With PBEsol with a finer k-mesh on r2SCAN+rVV10 geometries, we obtain for a shorted capacitor of wurtzite Ga0.67Sc0.33N (0001) between Hf(0001) electrodes (8 cation planes thick, ordered alloy with zigzag chains of the rarer cation, hcp Hf strained to fit the film, single domain) (remark: the same calculation in r2SCAN+rVV10 missed its lab check; an interface reacted; rough, as the potential in the film isn't linear; includes any change in the interface's bonding) a change in the electron barrier on polarization switching (pointing away from the electrode minus toward it) of -0.37 eV.

Calculations on Co(CO)2* → Co(CO)* + CO* over CoAl(110) terminated by Al and Co, Al(CH3) precoverage 6.6 nm⁻² (A = 0.91 nm²) with optB88-vdW//rev-vdW-DF2 (remark: this method puts whole depositions too far uphill; the layer rearranges into a higher form than its reference, and a lower one may exist; an adsorbed state may be short-lived) yield a reaction energy (each species adsorbed separately) of -0.82 eV.

With LAK on r2SCAN geometries, we obtain for an O atom (bonded to 2 Ga and 1 Zn; 3.27 Å from the defect) at an O vacancy (charge +2; the missing O was bonded to 2 Ga and 1 Zn; nearest metals Ga at 2.0 Å, Ga at 2.4 Å, Zn at 2.9 Å, Ga at 3.0 Å and Zn at 3.7 Å) in amorphous oxide of Ga and Zn in the atomic ratio 2:1 (remark: such values missed their lab check; a learned potential made the glass; includes a lasting rearrangement of the glass) a quadrupole coupling C_Q of ¹⁷O of 4.25 MHz.

Calculations on the reaction Mo(acac)3(g) + 3/2 CH3CH(CH3)OH(g) → Mo(s) + 3/2 CH3C(CH3)O(g) + 6 C2H4(g) + 3 CO2(g) (acac: acetylacetonate) with ωB97M-V with measured sublimation enthalpies (remark: this method missed its lab check) yield a reaction enthalpy at 298 K of 4.48 eV.